At the rev-vdW-DF2 level, Mo in place of one Ti atom 0.2 Å below the Si/Ti-terminated Ti5Si3(0001) surface shows a height of Mo relative to the top atomic plane of the clean surface of -0.52 angstrom, a distance of Mo from the ideal lattice position of 0.51 angstrom, a shortest Mo–Si distance of 2.56 angstrom, a shortest Mo–Ti distance of 2.69 angstrom, a q$_{Bader}$(Mo) of -0.38 e and a largest atomic displacement in the host lattice of 0.09 angstrom.